DFT results

[DFT-PBEsol] LiIrIn₂ (#225): density of states within about 0.2 eV of the Fermi level = 0.378 states/eV per atom, mean Fermi velocity = 8.693 10⁵ m/s
[DFT-PBEsol] Li₃Pb (#225), on the lattice of Li3Ge: density of states within about 0.2 eV of the Fermi level = 0.259 states/eV per atom, mean Fermi velocity = 9.559 10⁵ m/s, shear modulus (Hill average) = 29.18 GPa, Young's modulus (Hill average) = 75.34 GPa, elastic constant C11 = 77.83 GPa, elastic constant C12 = 51.20 GPa